1. the gas-phase oxidative addition Co(CH2CHCH2)(CO)2 + SiH4 → CoH(CH2CHCH2)(SiH3)(CO)2: CCSD(T)//ωB97X-D3(BJ) (remark: the same calculation in ωB97M-V missed its lab check on transition metals' reaction enthalpies; a large T1 diagnostic; the bond is only partly broken in the product) ΔH of reaction at 298 K -41.7 kJ mol⁻¹
2. MoO2I2/Mo(321) adsorption system: RPBE//rev-vdW-DF2 (remark: the same calculation in rev-vdW-DF2 missed its lab check on binding energies) ΔG of adsorption at 200 °C and a pressure of 10 Pa, harmonic adsorbate model -3.37 eV, ΔG of adsorption at 300 °C and a pressure of 10 Pa, harmonic adsorbate model -3.08 eV, ΔG of adsorption at 400 °C and a pressure of 10 Pa, harmonic adsorbate model -2.80 eV
3. adsorbed layer of NH3 on Si-terminated MnP-type RhSi(011), indexed with b < a < c, surface cell area 1.58 nm²: rev-vdW-DF2 (remark: not checked against measurements; at best metastable in rev-vdW-DF2) average adsorption energy per adsorbate at a coverage of 5.1 nm⁻² (negative if bound) -0.70 eV
4. the gas-phase reaction La(OH)3 → La(OH)2 + OH: CCSD(T)//PBE0-D3(BJ) (remark: not checked against measurements) BDE at 298 K 502.0 kJ mol⁻¹